Computed values

- BaMn$_{2}$Ru$_{4}$O$_{11}$ in C2/c: the study of a magnetic slab (r2SCAN) calculated surface E$_{g}$ for one spin channel of a metallic magnet 0.85 eV
- CuAu-ordered Ga$_{2}$AsP: r2SCAN meta-GGA G 53 GPa, Young's modulus of elasticity 130 GPa
- ZrP$_{2}$O$_{7}$ in Pnnm: derived from HSE06, and from the study of self-trapping (r2SCAN+rVV10, with the carrier's self-interaction removed), with any spin-orbit correction calculated energy gap, corrected for any spin-orbit coupling, minus the depth of the self-trapped hole (STH) state measured from the VBM 3.70 eV
- Zn3InGaO6 in R3m: DD-RSH-CAM with spin-orbit coupling calculated energy gap 4.18 eV [measured: Zn3InGaO6 (amorphous): optical gap = 2.95 eV (298 K, nominal target composition, film Zn content differs, Tauc plot)]
- BeZnSi$_{2}$As$_{4}$ in I-4: DD-r2SCANH with spin-orbit coupling DD-r²SCANH E$_{g}$(min. direct) − E$_{g}$(fundamental) 0.02 eV
- ZnSc$_{6}$S$_{4}$ in C2/m: r2SCAN meta-GGA volume 19.2 Å³ per atom
- Co$_{3}$RuO$_{8}$ in Immm: r2SCAN meta-GGA K$_{0}$ 274 GPa
- AcSn$_{5}$(0 0 1) slab in Immm: r2SCAN meta-GGA surface energy σ 0.57 J/m^2